DFT results

CdZn3Se4 (Amm2), point defect V_Zn, site 2a: 0 0 0.5 | r²SCAN+rVV10 with HSE06 band edges (remark: further charges may be stable) | (1−/2−) level relative to the valence band maximum: 0.76 eV | (1−/2−) level's depth below the conduction band minimum: 1.27 eV
LiTlHPO3 (C2), P vacancy | r²SCAN+rVV10 with HSE06 band edges | (1+/0) level relative to the valence band maximum: 0.87 eV | (1+/0) level's depth below the conduction band minimum: 4.26 eV | (0/1−) level relative to the valence band maximum: 2.07 eV | (0/1−) level's depth below the conduction band minimum: 3.07 eV | (2−/3−) level relative to the valence band maximum: 3.42 eV | (2−/3−) level's depth below the conduction band minimum: 1.72 eV
Mg2SeS (P3m1), point defect V_Mg, site 1a: 0 0 0 | r²SCAN with HSE06 band edges | (1−/2−) level relative to the valence band maximum: 2.15 eV | (1−/2−) level's depth below the conduction band minimum: 1.71 eV
monoclinic ZrO2 (P21/c), Y on Zr's site next to Y on Zr's site | HSE (remark: the host may rearrange around Y_Zr–Y_Zr(+2); the host may rearrange around Y_Zr–Y_Zr(+1)) | (2+/1+) level relative to the valence band maximum: 0.27 eV | (2+/1+) level's depth below the conduction band minimum: 4.94 eV
BiAl2Se4 (P4/nnc), interstitial H | r²SCAN+rVV10 with HSE06 band edges | (1+/1−) level relative to the valence band maximum: 1.93 eV | (1+/1−) level's depth below the conduction band minimum: 1.09 eV
Zn3TeSe2 (Cc), point defect V_Te | HSE | (2+/0) level relative to the valence band maximum: 1.16 eV | (2+/0) level's depth below the conduction band minimum: 1.11 eV
Mg3SeS2 (Immm), point defect Li_Mg, site 2a: 0 0 0 | r²SCAN with HSE06 band edges (remark: further charges may be stable) | (0/1−) level relative to the valence band maximum: 0.43 eV | (0/1−) level's depth below the conduction band minimum: 2.79 eV
Ag2Al2Te3Se (C2), point defect V_Te, site 2a: 0 0.71 0 | HSE | (2+/0) level relative to the valence band maximum: 0.58 eV | (2+/0) level's depth below the conduction band minimum: 1.49 eV | (0/1−) level relative to the valence band maximum: 1.29 eV | (0/1−) level's depth below the conduction band minimum: 0.77 eV | (1−/2−) level relative to the valence band maximum: 1.64 eV | (1−/2−) level's depth below the conduction band minimum: 0.43 eV
Ag2GeS3 (Cmc21), V on Ge's site | HSE | (0/1−) level relative to the valence band maximum: 0.98 eV | (0/1−) level's depth below the conduction band minimum: 0.66 eV
Bi2Ge3O9 (P63/m), Sb on Ge's site | r²SCAN with HSE06 band edges | (1+/1−) level relative to the valence band maximum: 2.42 eV | (1+/1−) level's depth below the conduction band minimum: 2.11 eV
La2ScAlO6 (P21/c), point defect N_O, crystallographic site 4e, x/a = 0.33, y/b = 0.23, z/c = 0.04 | DD-RSH-CAM (remark: further charges may be stable) | (3+/2+) level relative to the valence band maximum: 2.10 eV | (3+/2+) level's depth below the conduction band minimum: 4.83 eV | (2+/0) level relative to the valence band maximum: 2.25 eV | (2+/0) level's depth below the conduction band minimum: 4.69 eV | (0/1−) level relative to the valence band maximum: 2.93 eV | (0/1−) level's depth below the conduction band minimum: 4.00 eV
PtN2S2 (C2/m), Si on N's site | r²SCAN+rVV10 with HSE06 band edges | (1+/0) level relative to the valence band maximum: 1.90 eV | (1+/0) level's depth below the conduction band minimum: 0.77 eV | (0/1−) level relative to the valence band maximum: 2.12 eV | (0/1−) level's depth below the conduction band minimum: 0.55 eV